First-principles data

Crystal  Space group  Case  observed  Theory  Result
C40 chromium disilicide  -  [0001] axis strained uniaxially by -1%  unstrained CrSi2 (P6222): smallest direct gap 0.67 eV (optical absorption)  HSE  calculated direct gap Eg,dir 1.446 eV
orthorhombic ordered Mg₀.₂₅Hg₀.₂₅Zn₀.₅Te  Amm2  (010)-plane biaxial strain: +2%  -  vdW-DF2  calculated direct gap Eg,dir 0.403 eV
trigonal HfGeSi₂O₈  P3  (0001)-plane biaxial strain: +1.6%  -  HSE06@PBE  calculated direct gap Eg,dir 6.416 eV
triclinic AlGa₄NP₄  P1  (001)-plane biaxial strain: -2.4%  -  HSE  calculated direct gap Eg,dir 2.448 eV; elastic strain energy 13.39 meV per atom; average in-plane stress (tensile positive) -4.998 GPa
MgZn3S2Se2  Pmm2  on the lattice of CdZn3S2Se2  -  HSE12s  calculated direct gap Eg,dir 2.877 eV; VRH shear modulus G 27.99 GPa; VRH Young's modulus 72.36 GPa; Poisson's ratio (Voigt–Reuss–Hill average) 0.293; longitudinal sound velocity vl (polycrystalline) 4.871 km/s; isotropic aggregate VS 2.637 km/s
orthorhombic ordered PbS₀.₂₅Se₀.₇₅  Cmmm  -  -  revPBE0  calculated direct gap Eg,dir 1.444 eV
cubic SrPbGe₂O₆  Fm-3m  -  -  HSE  calculated direct gap Eg,dir 1.893 eV
CaPdO3  P63/mmc  at 8 GPa  -  r2SCAN-L  calculated direct gap Eg,dir 1.573 eV